First-principles data

We ran binary-encounter-Bethe (BEB) theory on G0W0 levels//ωB97X-D3(BJ) on gaseous Htfac (name: trifluoroacetylacetone (enol)) (remark: this method missed its lab check) and found that its maximum total electron-impact ionization cross section is 16.6 Å². When gaseous Zn(EtCp)2 (name: bis(ethylcyclopentadienyl)zinc) is calculated with binary-encounter-Bethe (BEB) theory on G0W0 levels//ωB97X-D3(BJ) (remark: this method missed its lab check), the maximum total electron-impact ionization cross section is 38.5 Å². When gaseous AlMe2I (name: iododimethylaluminium) is calculated with binary-encounter-Bethe (BEB) theory on Hartree-Fock orbitals with an ωB97M-V threshold (remark: this method missed its lab check), the maximum total electron-impact ionization cross section is 14.2 Å². When gaseous PHMe (name: hydrido(methyl)phosphorus) is calculated with binary-encounter-Bethe (BEB) theory on G0W0 levels//ωB97X-D3(BJ) (remark: this method missed its lab check), the maximum total electron-impact ionization cross section is 7.59 Å². We ran binary-encounter-Bethe (BEB) theory on G0W0 levels//ωB97X-D3(BJ) on gaseous RhHF2 (name: difluorohydridorhodium) (remark: not checked against measurements) and found that its maximum total electron-impact ionization cross section is 8.13 Å² and its electron impact energy at maximum σ_ion is 100 eV. We ran binary-encounter-Bethe (BEB) theory on Hartree-Fock orbitals with an ωB97M-V threshold on gaseous SiMe3(OtBu) (name: (tert-butoxy)trimethylsilane) (remark: this method missed its lab check) and found that its maximum total electron-impact ionization cross section is 23.3 Å². When gaseous Zr(NEt2) (name: (diethylamido)zirconium) is calculated with binary-encounter-Bethe (BEB) theory on G0W0 levels//ωB97X-D3(BJ) (remark: not checked against measurements; a ground state's spin is unsure), the maximum total electron-impact ionization cross section is 21.7 Å² and the electron impact energy at maximum σ_ion is 62 eV. We ran binary-encounter-Bethe (BEB) theory on Hartree-Fock orbitals with an ωB97M-V threshold on gaseous YCp2Br (name: bromobis(cyclopentadienyl)yttrium) (remark: not checked against measurements) and found that its maximum total electron-impact ionization cross section is 29.1 Å² and its electron impact energy at maximum σ_ion is 70 eV. When gaseous Al(NH2)2 (name: diamidoaluminium) is calculated with binary-encounter-Bethe (BEB) theory on Hartree-Fock orbitals with an ωB97M-V threshold (remark: this method missed its lab check), the maximum total electron-impact ionization cross section is 8.40 Å². We ran binary-encounter-Bethe (BEB) theory on G0W0 levels//ωB97X-D3(BJ) on gaseous Cu(OH)(iPr-amd) (name: (N,N'-diisopropylacetamidinato)(hydroxo)copper) (remark: not checked against measurements) and found that its maximum total electron-impact ionization cross section is 30.8 Å² and its electron impact energy at maximum σ_ion is 86 eV. When gaseous CuCp(C2Me2) (name: (2-butyne)(cyclopentadienyl)copper) is calculated with binary-encounter-Bethe (BEB) theory on G0W0 levels//ωB97X-D3(BJ) (remark: not checked against measurements), the maximum total electron-impact ionization cross section is 26.1 Å² and the electron impact energy at maximum σ_ion is 81 eV. We ran binary-encounter-Bethe (BEB) theory on G0W0 levels//ωB97X-D3(BJ) on gaseous CrCl4 (name: chromium tetrachloride) (remark: not checked against measurements) and found that its maximum total electron-impact ionization cross section is 16.4 Å² and its electron impact energy at maximum σ_ion is 74 eV.